Computed values

formula & case & method & remark & result \\
\hline
free-standing (001) slab of tetragonal (P42/nmc) Hf$_{0.5}$Zr$_{0.5}$O$_{2}$ with 2 cation layers & indices in the a, b, c = 3.6, 3.6, 5.2 Å setting, Hf/Zr alternating plane by plane, after adsorption of 2 H$_{2}$O per side per 26 Å² cell & one-shot HSE06 on r2SCAN+rVV10 orbitals and geometries & not checked against measurements; it may have no barrier to the lower form; sensitive to the arrangement of H; only metastable; the k-mesh can miss a band edge & IP (surface with the higher vacuum level) 6.46 eV; depth of the valence band maximum below the lower of the two surface vacuum levels 5.96 eV; electron affinity χ on the side with the higher vacuum level 1.01 eV; electron affinity relative to the lower of the film's two vacuum levels 0.51 eV \\
substrate-free film of 10 cation layers cut parallel to (0001) from a wurtzite-type ZnO crystal (P63mc) & 2×2 slab, F⁻ on the positive side and H⁺ on the negative side, each at a coverage of 2 per 36 Å² & one-shot HSE06 on r2SCAN+rVV10 orbitals and geometries & not checked against measurements; sensitive to the arrangement of H; the k-mesh can miss a band edge & ionisation potential at the positive polar surface 7.91 eV; ionization energy (IE) at the face with negative polarization charge 5.43 eV; E$_{vac}$ − E$_{CBM}$ at the positive polar face 5.65 eV; electron affinity χ of the negatively poled surface 3.16 eV; computed bandgap (counting any surface states) 2.26 eV \\
polar o-phase (Pca21) ZrO$_{2}$ (011) film with 8 layers of metal ions and vacuum on both sides & substitutions of 2 N for 3 O on both sides, 1 per 38 Å² cell on each, polar c-axis & r2SCAN+rVV10 & the same calculation in HSE06 missed its lab check; the k-mesh can miss a band edge & ionisation energy I from bulk E$_{v}$ at the surface with positive bound charge 6.37 eV \\
freestanding (001)-oriented monoclinic ZrO$_{2}$ (P21/c) thin film with a thickness of 6 cation layers & 2×1 cell, bare, 2 Y on Zr sites and 1 O vacancy per 54 Å² cell, dopants in the outermost cation layer & one-shot HSE06 on r2SCAN+rVV10 orbitals and geometries & not checked against measurements; the k-mesh can miss a band edge & ionization potential (IP) at the face nearest the dopants 7.41 eV; VBM depth below the far-side vacuum level 8.60 eV; electron affinity of the surface near the dopants 2.26 eV; far-side electron affinity 3.44 eV; computed bandgap (counting any surface states) 5.15 eV \\
freestanding (001)-oriented monoclinic ZrO$_{2}$ (P21/c) thin film with a thickness of 6 cation layers & bare 2×1 supercell of 54 Å² with 1 Si substituting for Zr, dopants at mid-film & r2SCAN+rVV10 & not checked against measurements; the doped film is only metastable; the k-mesh can miss a band edge & ionisation energy (mean of both faces) 8.14 eV; mean electron affinity of the two faces 3.87 eV; computed bandgap (counting any surface states) 4.28 eV \\
freestanding HfO$_{2}$ membrane with (210) faces and 8 cation layers, derived from the antipolar orthorhombic Pbca polymorph & hkl in the 10.0 × 5.2 × 5.0 Å cell setting, 6 H$_{2}$O/73 Å² adsorbed on each face & one-shot HSE06 on r2SCAN+rVV10 orbitals and geometries & this method missed its lab check; sensitive to the arrangement of H; the k-mesh can miss a band edge & ionization energy from the bulk VBM averaged over both surfaces 7.14 eV \\